Simulation summary

With optB88-vdW//r2SCAN+rVV10, we obtain for MoCl5 adsorbed on a full inhibitor layer of pinacolborane (bound by HBpin + H* → BC6H12O2* + H2; 1.7 per nm²) on amorphous Si3N4 with surface densities of 4.3 NH2 and 4.3 NH per nm² (slab cell with a surface area of 1.16 nm²) (remark: not checked against measurements; one patch of a glass that a learned potential made; the slab has a lower form) an E_ads of the molecule (negative = bound) of -1.10 eV.

Calculations on wurtzite-type GaN with magnesium substituted on 16.7% and zirconium on 16.7% of the cation sites ((0001) epitaxial film, 0% biaxial strain, alloy modeled by one Ga32Mg8Zr8N48 SQS) with r²SCAN (remark: the same calculation in r2SCAN+rVV10 missed its lab check) yield an ε∞ (E ⊥ c) of 5.72 and an ε_∞ parallel to c of 5.89.

Calculations on the reaction HfCp(NMe2)3 → C11H22HfN3* + H* (by C-H scission; HfCp(NMe2)3 = (cyclopentadienyl)tris(dimethylamido)hafnium) at a full inhibitor layer of CF3COOH (bound by CF3COOH → C2O2F3* + ½ H2; 6.3 per nm²), less one molecule per cell, on clean Ru(0001) surface (1.57 nm² slab cell, gas phase at 10 Pa) with transition-state theory on rev-vdW-DF2//r2SCAN+rVV10 (remark: not checked against measurements; a product has no bond to the surface, and might desorb; with estimated vibrations) yield a log k_b (base 10, backward reaction, s⁻¹) at 250 °C of -6.9.

Calculations on β-Ga2O3 (space group C2/m) doped with 3.2×10²¹ cm⁻³ Nb (8.33% substitution on the Ga sublattice) (dopants: neutral and periodic, site neighbors: 6 O, lattice: undoped r2SCAN, site symmetry: m, SOC: off) with r²SCAN (remark: not checked against measurements; dopant states pin the Fermi level, so the carrier count is an estimate) yield an energy shift of the top of the valence band on doping, with the cores of the host atoms lined up of -0.101 eV, a spectral weight retained by the valence band edge of 95 %, a proportion of the VBM wavefunction residing on Nb of 0.2 %, a difference in valence band edge energy between spin channels (minority minus majority) of 0.014 eV, a CBM energy of the doped crystal relative to the pristine CBM, after alignment at the host cores of 0.148 eV and a Bloch spectral weight of the CB edge of 54 %.

Calculations on magnesium substituting for indium near the interface of amorphous HfO2 on amorphous In3GaZn2O8 (depth in a-In3GaZn2O8 = 3.2 Å, relative to interface 1) with HISS (remark: one site in one model; a metastable level in HSE06; the same calculation in HSE06 missed its lab check) yield a +1/0 trap level above the valence band edge of amorphous In3GaZn2O8 of 2.05 eV and a 0/-1 trap level above the valence band edge of amorphous In3GaZn2O8 of 1.11 eV.

Calculations on the transition state of the gas-phase oxidative addition Ir(EtCp) + H2O → IrH(EtCp)(OH) (triplet PES) with ωB97X-D3(BJ) yield an O···H separation in the bond undergoing cleavage of 1.33 angstrom, a Mayer bond order of the breaking O–H bond of 0.38, a distance between the Ir and O atoms of the bond being made of 2.08 angstrom, a forming-bond Ir-O Mayer BO of 0.58, a distance between the Ir and H atoms of the bond being made of 1.68 angstrom and a forming-bond Ir-H Mayer BO of 0.60.

With r2SCAN+rVV10, we obtain for a cluster of 2 Cu atoms on Si(100)-(2×1) whose dimers each bear one NH2 group and one H atom, with the NH2 groups confined to one side of the row (remark: this method missed its lab check; reactions weren't searched for, so a lower one may exist) an energy of the surface-bond-breaking configuration relative to the lowest-energy intact configuration of -0.81 eV.

Calculations on the gas-phase reaction Rh(thd)(C2H4)2 + NH3 → Rh(NH2)(C2H4)2 + Hthd (thd: 2,2,6,6-tetramethyl-3,5-heptanedionato) with PBE0-D3(BJ) (remark: not checked against measurements) yield a ΔH_rxn at 298 K of 157.5 kJ/mol and a ΔS_rxn at 298 K and 1 bar of 60 J/(mol K).